Calculated properties

r2SCAN predicts that CuIn₃Pd₂Sc₃ [#189] has a plasma frequency of 3.40 eV, a rms Fermi velocity of 4.17 ×10⁵ m/s, a resistivity times mean free path of 20.4 ×10⁻¹⁶ Ω m², a lowest plasma frequency of 2.28 eV, a highest plasma frequency of 4.93 eV and a resistivity times mean free path along best axis of 11.1 ×10⁻¹⁶ Ω m².
r2SCAN gives ThPt2B2C [I4/mmm] a mean interband ε2 from 800 to 2500 nm of 19.
r2SCAN+rVV10 predicts that NiBSe3 [C2/m] has a mean electron mass of 0.48 m_e.
r2SCAN+U shifted to the HSE06 gap predicts that Ba₃NiO₉Ru₂ [#164] has a refractive index at 589 nm (across c) of 2.80 and a refractive index at 589 nm (along c) of 2.81.